Simulation summary

| Formula | System | Method | Remark | Chlorine–iridium bond distance to the surface [Å] | Vertical distance above the highest heavy atom of the adsorbate-free surface [Å] |
|---|---|---|---|---|---|
| 0.25 ML O(fcc)/Ir(111)-(2×2) | Cl atom (bonded to 3 Ir of the surface) of reacted ClF3 (split into Cl (on Ir) and 3 × F (on Ir)), adsorbate coverage of 0.98 per nm² | r2SCAN+rVV10 | other products may be lower | 2.50 | 0.8 |